With rev-vdW-DF2, we obtain for Sn4AgPd(101) surface (P4/mmm) (3.8-Å-thick slab) (remark: doubtful: it includes the strain energy of another functional's geometry) a specific surface energy of 0.58 J m⁻². Calculations on an Ir-for-Co substitution (next to 12 Co) in AlCo7 (Fm-3m) (substituted fraction x = 1/28) with HSE06 (remark: doubtful: it includes the strain energy of another functional's geometry) yield a substitution energy E_sub of -0.08 eV.